First-principles data

Within LAK on r²SCAN geometries, an O atom (bonded to 1 In and 2 Ga; 2.40 Å from the defect) at interstitial H (charge +1; as a hydroxyl; nearest metals Ga at 2.4 Å, In at 2.6 Å, In at 2.7 Å, In at 3.0 Å and Ga at 3.3 Å) in amorphous 2:2:1 indium-gallium-zinc oxide (remark: such values missed their lab check; a learned potential made the glass; includes a lasting rearrangement of the glass) is found to have a ¹⁷O QCC (C_Q) of 5.11 MHz. Within HSE06-D3(BJ)//r²SCAN+rVV10, the reaction In* + 3 F* + CH3OH(g) → In vacancy + InF2(OCH3)(g) + HF(g) at a top In atom (originally bonded to 3 O and 3 F) on fluorine-terminated bixbyite-type In2O3(111) with a F surface density of 3.4 nm⁻² (simulation cell with a 1.78 nm² cross-section parallel to the surface) (remark: r2SCAN+rVV10 missed its lab check on which materials etch) is found to have an overall reaction energy, normalized per atom removed of 6.45 eV. Within ωB97M-V//ωB97X-D3(BJ), the gas-phase dissociation Co(CO)(NO)⁻ → Co(CO) + NO⁻ (remark: not checked against measurements; spin-contaminated) is found to have a dissociation energy D_0 of 3.29 eV. O3 adsorbed on α-cristobalite SiO2(101) with 4.9 Si-CH3 per nm² (coverage 0.61 per nm², intact) was studied in ωB97M-V//r²SCAN+rVV10 (remark: not checked against measurements; at best metastable, as a reacted form is lower in r2SCAN+rVV10), where its electronic adsorption energy ΔE_ads, exothermic negative equals -0.20 eV.